Calculations on the removal of one surface atom as CoCl3(g) on bare Co(0001) following chlorine adsorption, 19.0 × 10¹⁴ cm⁻² Cl added (in-plane supercell area: 0.63 nm2) with RPBE//r2SCAN+rVV10 (remark: not checked against measurements; a lower structure may exist; a rebuilt layer, which a real surface needn't reach; an upper bound; its electronic state is in doubt) yield a lowest removal energy found among the sites, with any ligands supplied by the surface of 0.68 eV. Calculations on Sr on Hf's site next to W on Hf's site in monoclinic HfO2 in P21/c (in its lowest form at each charge) with DD-r2SCAN (remark: the supercell may bias an open shell's anisotropy; not checked against measurements) yield a lowest principal elastic dipole moment at charge -2 and E_F = E_v (positive sign: defect expands the lattice) of 12.8 eV, an intermediate principal value of the force dipole tensor (elastic dipole, positive for dilation of the crystal) in the -2 charge state, E_F at the valence band top of 13.8 eV and a highest principal component of the elastic dipole tensor, P_max (charge state -2, Fermi level at the valence band maximum, positive for expansion of the host) of 25.0 eV. Calculations on a Ga atom (bonded to 4 O; 3.68 Å from the defect) at an O vacancy (charge +2; the missing O was bonded to 2 Ga and 1 Zn; nearest metals Ga at 2.0 Å, Ga at 2.1 Å, Zn at 2.1 Å, Ga at 2.2 Å and Ga at 3.2 Å) in gallium zinc oxide (amorphous, 1 Ga per 1 Zn) with r²SCAN (remark: not checked against measurements; a learned potential made the glass; includes a lasting rearrangement of the glass; without the cell's charged background, about 0.2 eV higher per unit of positive charge; with the core hole its sign may differ) yield an initial-state ΔBE(Ga 1s) vs. the Ga mean in the defect-free film of 0.10 eV and an initial-state Ga 1s core-level shift (CLS) from the same atom's binding energy in the pristine structure of 0.50 eV. With rev-vdW-DF2, we obtain for the reaction Ni(acac)2(g) + SiH(CH3)3(g) → Ni(s) + SiH3OC(CH3)(CHC(CH3)(O))(g) + 7/2 C2H4(g) + CO2(g) (acac: acetylacetonate) (remark: this method missed its lab check, putting depositions too far uphill) a reaction energy (electronic) of 3.54 eV, a Gibbs free energy change at 200 °C for gaseous reactants and products each at 1 bar of 0.63 eV, a Gibbs free energy change at 300 °C for gaseous reactants and products each at 1 bar of 0.10 eV and a Gibbs free energy change at 400 °C for gaseous reactants and products each at 1 bar of -0.43 eV. Calculations on a Cl atom (bonded to Ti of the surface; one of 2 alike) of reacted WCl6 (split into Cl4W (on N and Ti) and 2 × Cl (on Ti)) on TiN(100) (clean surface) (surface concentration Γ = 0.86 nm⁻²) with RPBE ΔSCF on r2SCAN+rVV10 geometries (remark: not checked against measurements; other products may be lower) yield a BE(Cl 2p3/2) + Φ(adsorbate-free surface) − BE(Cl 2p3/2, Cl bonded to W in WCl6 gas) of -5.14 eV. With r2SCAN with a full core hole, we obtain for an O atom (neighbours Ga at 1.78 Å (which has 4 O), Ga at 1.79 Å (4 O); 3.12 Å from the defect) at an O vacancy (charge +2; the missing O was bonded to 2 In and 1 Ga; nearest metals In at 2.2 Å, In at 2.3 Å, Ga at 2.8 Å, Ga at 3.3 Å and Ga at 3.5 Å) in indium gallium oxide (amorphous, 1 In per 2 Ga) (remark: such values missed their lab check; a learned potential made the glass; includes a lasting rearrangement of the glass) an E_onset(with defect) − E_onset(without defect) for the same atom's O K-edge absorption of -1.54 eV and an O K-edge absorption centroid shift relative to the same atom without the defect of -0.35 eV. Calculations on a surface Ga atom (bonded to 3 O, and to C of the adsorbate; 0.1 Å above the adsorbate-free surface's top heavy atom; one of 2 alike) beside reacted AlEt3 (split into C4H10Al (on Ga and O) and C2H5 (on Ga)) on bare (010) face of beta-Ga2O3 (surface concentration Γ = 0.73 nm⁻²) with r2SCAN ΔSCF on r2SCAN+rVV10 geometries (remark: its lab check passed, but had no case like this; the surface is metastable, as it has a lower form; its calibration, in a metal, may not carry over; other products may be lower) yield a Ga 2p3/2 core ionization energy (relative to the vacuum level of the surface with no adsorbate, calibrated using one experimental peak) of 1122.80 eV. Calculations on cleavage of Si2H6* into SiH3SiH2* + H* on a NbSi2(10-12) slab terminated by Si and pre-covered by 7.8 CH3 per nm² (periodic surface cell of 1.53 square nanometres) with rev-vdW-DF2 (remark: this method missed its lab check on clean surfaces' barriers; the surface itself rearranges; the layer rearranges into a higher form than its reference, and a lower one may exist; may include a further rebuilding of the surface; any barrier to entering the layer is left out; only an estimate, as no saddle converged) yield a transition-state level on the energy profile, with the gas-phase reactant as zero of -0.10 eV. With HSE06, we obtain for substitutional lithium on the gallium site complexed with substitutional tin on the gallium site in GaN (charge 0, spin 1/2, about C1 symmetry, nucleus: N with 4 Ga at 1.95 Å, 2.99 Å from the atom with the most spin) a nitrogen-14 hyperfine interaction tensor eigenvalue closest to zero of 1.49 MHz, an intermediate-magnitude principal value of the ¹⁴N hyperfine tensor of 1.50 MHz, a ¹⁴N hyperfine A-tensor eigenvalue with the largest absolute value of 9.41 MHz and a core contribution to A_iso(¹⁴N) of -2.56 MHz. With PBEsol ΔSCF on r2SCAN+rVV10 geometries, we obtain for a Co atom (in C12H10Co2O6; bonded to 6 C and Co) of reacted dicobalt hexacarbonyl tert-butylacetylene (rearranged) on bare, unpassivated (-111) surface of the monoclinic polymorph of ZrO2 (surface concentration Γ = 0.75 nm⁻²) (remark: its lab check passed, but had no case like this; its calibration, in a metal, may not carry over; other products may be lower; less sure for a transition metal in a compound) a Co 2p3/2 core ionization energy (relative to the vacuum level of the surface with no adsorbate, calibrated using one experimental peak) of 786.41 eV. With RPBE//rev-vdW-DF2, we obtain for surface decomposition of N(CH3)3* to CH3N(CH2)CH3* + H* on the Al termination of NiAl(100) (remark: not checked against measurements) a ΔE_rxn (species adsorbed separately) of -0.56 eV. Calculations on the surface reaction SiF* + H* → HF* + Si* on the Pt(111) surface with r2SCAN+rVV10//rev-vdW-DF2 (remark: not checked against measurements) yield a ΔE_rxn (species adsorbed separately) of 2.29 eV. Calculations on the reaction Si-O + HF → Si-F + H-O of one molecule with one Si-O bond in Na2Si2O5 glass (single site picked for low TS energy, d(Si–O) = 1.57 Å, attacked Si coordination 4 O, leaving O coordination 1 Si + 3 Na, angles to the bond at that O = 94°, 99°, 127°) with r2SCAN on r2SCAN+rVV10 geometries (remark: the same calculation in r2SCAN+rVV10 missed its lab check on reaction energies; a learned potential made the glass; other bonds change too; the search is unsure in glasses with a metal; the attacked bond doesn't fully break) yield an energy change on reaction, starting from the free gas and the gas-free glass (negative when favoured) of -1.04 eV. With r²SCAN, we obtain for the recoil ejection of Si from the surface of rearranged a-Si3N4 + F + NH system (Si recoil perpendicular to and away from the surface, site 1.73 Å below the outermost atom, 4 Si–N surface bonds, cell area 1.16 nm², 0 K) (remark: not checked against measurements; a learned potential made the glass) a frozen-geometry removal energy E_rem of neutral Si of 14.87 eV. Calculations on amorphous indium hafnium oxide (In:Hf = 5:1 in atomic ratio) with interstitial hydrogen with HISS (remark: a learned potential made the glass; not checked against measurements; some of its traps are shallow in r2SCAN, and may ionise in a larger cell) yield a standard deviation across samples of the thermodynamic (+1/-1) transition level, each charge state at its most stable site of 0.19 eV. Calculations on an extra Cl atom in amorphous Ti42C17N41 (in one cell, at the highest saddle of the easiest endless path, with nearby atoms C 1.89, Ti 2.39, Ti 2.48, Ti 2.63, Ti 2.98, Ti 3.04 Å away, without zero-point energy) with PBEsol on rescaled r2SCAN geometries (remark: not checked against measurements; the glass itself settled at a saddle, which makes this unsure; for H in metallic glasses such barriers are mostly above the measured ones; a learned potential made the glass) yield an E_a,perm (per atom, vs. Cl2 gas) of 2.72 eV and an activation energy for diffusion of 4.20 eV.